atomic F adsorbed on hydroxylated monoclinic HfO2(-111), with 2.3 terminal OH and 2.3 bridging OH per nm², 0.76 adsorbates per nm² / HSE06-D3//r²SCAN+rVV10 (remark: not checked against measurements) / E_ads (negative for stable adsorption): -2.55 eV / adsorption energy per half F2 molecule consumed, free F2 as reference: -1.78 eV